Computed values

According to r2SCAN+rVV10, Rb2SrSn2S4 [C2/m] has a CBM effective mass of 0.42 m0.
According to DFT (r2SCAN), Ag4SiO4 [P42/n] has a CBM effective mass of 0.84 m0.
According to r2SCAN+rVV10, C6H2KN3O7 [P21/m] has a CBM effective mass of 6.40 m0.
According to r2SCAN+rVV10, ordered Ba0.5Sr0.5S [P4/nmm] has a CBM effective mass of 0.47 m0.
According to r2SCAN+rVV10, C24H19NO5S [P1] has a CBM effective mass of 5.20 m0.
At the DFT (r2SCAN) level, Y2W2O9 [Pbcn] shows a CBM effective mass of 3.20 m0.
At the DFT (r2SCAN) level, TbTm3(PO4)4 [Cm] shows a CBM effective mass of 1.70 m0.
According to DFT (r2SCAN), diaspore-type ScO(OH) has a CBM effective mass of 2.50 m0.
At the DFT (r2SCAN) level, Na3HfV2S6 [C2/m] shows a CBM effective mass of 16.00 m0.
According to r2SCAN+U, AgFe(SeO3)2 [Pna21] has a CBM effective mass of 17.00 m0.
At the DFT (r2SCAN) level, Cu2MgSiS4 [I-42m] shows a CBM effective mass of 0.30 m0.
According to r2SCAN+rVV10, K2SCl4 [I4/mmm] has a CBM effective mass of 0.84 m0.
According to DFT (r2SCAN), CaHAsO4 [P2/c] has a CBM effective mass of 0.49 m0.
At the DFT (r2SCAN) level, Bi6O8S [R-3] shows a CBM effective mass of 0.53 m0.
At the r2SCAN+rVV10 level, C17H20AlNS [P-1] shows a CBM effective mass of 8.30 m0.
According to DFT (r2SCAN), CsCaYF6 [Imma] has a CBM effective mass of 0.60 m0.